DFT results

r²SCAN on r²SCAN+rVV10 geometries predicts that a surface O atom (bonded to 2 Ga, and to Ge of the adsorbate; level with the adsorbate-free surface's top heavy atom) beside reacted GeH4 (split into GeH3 (on O) and H (on Ga)) on bare β-Ga2O3(010) (coverage 0.73 per nm²) (remark: the surface is metastable, as it has a lower form; other products may be lower) has a Bader charge of O (ground state) of -1.29 e and a Bader charge of O (with the core hole, counting its charge) of -0.79 e.
r2SCAN gives Zr substituting for Hf neighboring an interstitial N atom (Zr_Hf–N_i) in monoclinic HfO2 (charge +3) a Bader charge of O (one atom 2.3 Å from the defect's centre) of -1.34 e, a Bader charge of O (one atom 3.3 Å from the defect's centre) of -1.34 e, a Bader charge of Hf (one atom 3.3 Å from the defect's centre) of 2.66 e, a Bader charge of O (one atom 3.4 Å from the defect's centre) of -1.34 e, a Bader charge of Hf (one atom 3.5 Å from the defect's centre) of 2.67 e and a Bader charge of Hf (one atom 3.6 Å from the defect's centre) of 2.64 e.
r²SCAN on r²SCAN+rVV10 geometries predicts that an O atom (in C6H13O3V; bonded to C and V) of the adsorbed product of the step O-VO(OiPr)2* + H → O-VO(OiPr)(OCMe2)* + H2 (earlier: VO(OiPr)3 binds at O-H and loses OiPr as iPrOH) on α-cristobalite SiO2 (101) with silanol number αOH = 4.9 nm⁻² (single silanols) (coverage 0.61 per nm²) (remark: the product may have lower forms; less sure, as electrons probably drifted into a level that the hole pulls down) has a Bader charge of O (with the core hole, counting its charge) of -0.73 e and an adsorbate's gain of Bader electrons with the core hole (which overstates the charge transfer) of 0.20.
r2SCAN gives Sr substituting for Zr neighboring Ta substituting for Zr (Sr_Zr–Ta_Zr) in baddeleyite (ZrO2) (charge -1) a Bader charge of O (one atom 3.2 Å from the defect's centre) of -1.34 e, a Bader charge of O (one atom 3.3 Å from the defect's centre) of -1.36 e, a Bader charge of O (one atom 3.4 Å from the defect's centre) of -1.33 e, a Bader charge of O (one atom 3.6 Å from the defect's centre) of -1.35 e, a Bader charge of Zr (one atom 3.7 Å from the defect's centre) of 2.63 e and a Bader charge of O (one atom 3.8 Å from the defect's centre) of -1.34 e.
r²SCAN on r²SCAN+rVV10 geometries predicts that a surface O atom (bonded to 2 Al, and to Zr of the adsorbate; level with the adsorbate-free surface's top heavy atom; one of 3 alike) beside the adsorbed product of the step O-H* + (O)2ZrCl2* → (O)3ZrCl* + HCl (earlier: ZrCl4 binds at O-H and loses Cl as HCl, then the grafted group loses Cl as HCl to another O-H) on hydroxylated α-Al2O3(0001) termination with 15.3 μ-OH/nm² (coverage 0.73 per nm²) (remark: the product may have lower forms) has a Bader charge of O (ground state) of -1.44 e, a Bader charge of O (with the core hole, counting its charge) of -0.86 e and a range of the initial-state O 1s shifts over the like atoms (highest less lowest) of 0.13 eV.
r²SCAN on r²SCAN+rVV10 geometries gives a surface O atom (bonded to 2 H and Zn; donating 2 H bonds to O; 0.6 Å above the adsorbate-free surface's top heavy atom) beside reacted SiH2Cl2 (split into ClH2Si (on O) and Cl (on Zn)) on hydroxylated (0001) surface of wurtzite ZnO with 5.6 bridging OH groups per nm² (coverage 0.92 per nm²) (remark: the slab has an unscreened polarization field; other products may be lower) a Bader charge of O (ground state) of -1.35 e and a Bader charge of O (with the core hole, counting its charge) of -0.87 e.